Computed values

Task: estimate the HSE06@PBE result for α-CdSO4(100) (9.8 Å film).
Answer: computed bandgap energy 4.86 eV

Task: estimate the PET-OMat-S (machine-learned potential) result for neutral C on the N site in Ti2Hf2C3N (space group R3m, rhombohedral) (32-atom cell, from the pure elements).
Answer: formation energy E_f 1.89 eV

Q: What does HSE give for NbCuCs2Se4(100) (space group Fddd, orthorhombic) (5.7 Å film)?
A: The ionization energy is 4.36 eV.

Q: What does GGA-PBEsol give for a Pb-for-Al substitution in AlAgLi2 (space group F-43m, cubic) (1 in 8)?
A: The substitutional energy is -0.11 eV.

Task: estimate the SCAN result for pyrite PtP2.
Answer: computed bandgap energy 1.62 eV

Q: What does SevenNet-0+D3(BJ) (machine-learned potential) give for Nb3TaO10 (space group Pm, monoclinic) (remark: doubtful: it relaxed to a cell whose proportions differ from the given one's by over 8%)?
A: The alloy formation enthalpy from the Pbam parent compounds Ta2O5 and Nb2O5 is 0.787 meV per atom.

Task: estimate the GGA-PBEsol result for a neutral vacant Al site (next to 10 Al and 2 Ti) in Al3Ti (space group Cmmm, orthorhombic) (36-atom cell, Ti-rich).
Answer: formation energy E_f 0.38 eV

Q: What does GGA-PBEsol give for α-GaLiO2(11-20) (space group R-3m, rhombohedral) (7.3 Å film)?
A: The CBM depth below vacuum is 3.37 eV.